First-principles data

According to HSE06+D3, Sb4S3Se2Te in No. 156 (+1.5% uniaxial strain along [1-100]) has a volume of 27.1 Å³ per atom.